Calculations on MgZnO2(Pmc21):Ga_Zn 12.5%, 2.6×10²¹ cm⁻³ (ordered alloy, periodic array of neutral dopants, at the undoped r2SCAN lattice, no spin-orbit coupling) with DFT-r2SCAN (remark: not checked against measurements) yield a shift on doping of the lowest level into which the valence band edge splits of -0.492 eV, a spectral weight of the lowest level into which the valence band edge splits of 10 %, a shift on doping of the second-lowest level into which the valence band edge splits of -0.070 eV and a spectral weight of the second-lowest level into which the valence band edge splits of 79 %.